Crystal & Space group & Case & Theory & Mean density of states in a window of roughly ±0.4 eV centred on E$_F$ [states/eV per atom] & Spin polarization P close to the Fermi level [%] & M$_{tot}$ per cell [μ_B] & Largest atomic spin magnetic moment [μ_B] \\
\hline
CoPtNi & P3m1 & neutral Co-on-Pt antisite, 27-atom cell & DFT (r2SCAN) & 0.985 & -67.44 & 28.12 & 2.010 \\